Simulation summary

At the r²SCAN+rVV10 level, BeS$_{2}$Zn (Pna2$_{1}$) shows a net moment of 0.00 μB/atom.
At the r2SCAN meta-GGA level, BBi$_{2}$Hf$_{2}$ (P-3m1) shows a net moment of 0.00 μB/atom.
According to r2SCAN meta-GGA, B$_{14}$Ta$_{6}$Zr (P6/m) has a net moment of 0.00 μB/atom.
At the DFT (PBE) level, Ca$_{3}$Mg (Pm-3m) shows a net moment of 0.00 μB/atom.
According to DFT (PBE), Nb$_{3}$S$_{7}$ (P-6) has a net moment of 0.00 μB/atom.
At the rev-vdW-DF2 level, BBr$_{2}$Zr$_{2}$ (R-3m) shows a net moment of 0.00 μB/atom.
At the r2SCAN meta-GGA level, ClOSc (R-3m) shows a net moment of 0.00 μB/atom.
At the r2SCAN meta-GGA level, AuF$_{6}$Rb (R-3) shows a net moment of 0.00 μB/atom.
According to r2SCAN meta-GGA, CoO$_{2}$Rb (I-42d) has a net moment of 0.00 μB/atom.
According to rev-vdW-DF2, O$_{6}$Pb$_{3}$Ti (R3) has a net moment of 0.00 μB/atom.
At the r2SCAN meta-GGA level, Al$_{9}$HfTb$_{2}$ (P4/mmm) (remark: 4f moments left out) shows a net moment of 0.00 μB/atom.
According to r²SCAN+rVV10, Ta7Mo2Tl (P4/nmm) has a net moment of 0.00 μB/atom.
According to r²SCAN+rVV10, Cl$_{6}$HgSn (R-3) has a net moment of 0.00 μB/atom.
At the r²SCAN+rVV10 level, chalcopyrite BCuSe$_{2}$ shows a net moment of 0.00 μB/atom.
According to r2SCAN meta-GGA, Pd$_{4}$Sn (I4/m) has a net moment of 0.00 μB/atom.
According to r2SCAN meta-GGA, NdRhSb (Pnma) (remark: 4f moments left out) has a net moment of 0.00 μB/atom.
At the r²SCAN+rVV10 level, BInO$_{2}$ (Cmc2$_{1}$) shows a net moment of 0.00 μB/atom.
At the r²SCAN+rVV10 level, P$_{2}$Tl$_{2}$Zr$_{3}$ (P-3m1) shows a net moment of 0.14 μB/atom.
At the r2SCAN meta-GGA level, Cs$_{3}$H$_{5}$Zn (I4/mcm) shows a net moment of 0.00 μB/atom.
According to r²SCAN+rVV10, CsH$_{2}$Rb (Fm-3m) has a net moment of 0.00 μB/atom.
At the r²SCAN+rVV10 level, monoclinic Cl$_{6}$InLi$_{3}$ shows a net moment of 0.00 μB/atom.
At the r²SCAN+rVV10 level, Br$_{6}$CdCs$_{2}$ (P2$_{1}$/c) shows a net moment of 0.00 μB/atom.
According to r²SCAN+rVV10, La$_{2}$NiSb (Pnma) has a net moment of 0.00 μB/atom.
According to r2SCAN meta-GGA, K$_{3}$LaO$_{8}$V$_{2}$ (C2/m) has a net moment of 0.00 μB/atom.